hydroxylated (101) face of α-cristobalite SiO2 with 4.9 OH nm⁻² present as single silanols, band of the antisymmetric deformation of CH3 bonded to O (4 modes per cell) at the reacting site after the step O-Hf(OMe)3* + H2O → O-Hf(OH)(OMe)2* + MeOH (earlier: Hf(OMe)4 monomer binds at O-H and loses OMe as MeOH), 1.6 nm² cell / PBEsol (remark: not checked against measurements; the product may have lower forms; rough, from few k-points) / total in-plane IR intensity per cell (both components added) 16 km/mol
Si(111) with adsorbed H covering the rest of the surface, band of the Si-Si stretch of SiH bonded to two Cl and Si (mixed with the symmetric Si-Cl stretch of Cl bonded to Si; motion of the slab's own bonds; one mode per cell) at the reacting site after the step SiH2Cl2(g) → SiHCl2* + H* (at two neighbouring top atoms (bare Si and bare Si)), 1.2 nm² cell / PBEsol (remark: not checked against measurements; the product may have lower forms; less sure, as it couples to atoms that were held; rough, from few k-points) / total in-plane IR intensity per cell (both components added) 1.2 km/mol
amorphous InGaZnO4 surface model (OH coverage = 6.9 nm⁻²), band of the rock of CH3 bonded to Ga (the higher in wavenumber of 2 such; 2 modes per cell) at the reacting site before the step O-GaMe2* + H2O → O-GaMe(OH)* + CH4 (earlier: GaMe3 binds at O-H and loses Me as CH4), 1.2 nm² cell / PBEsol (remark: not checked against measurements; one small patch, and a learned potential made the glass; noisy force constants; rough, from few k-points) / total in-plane IR intensity per cell (both components added) 48 km/mol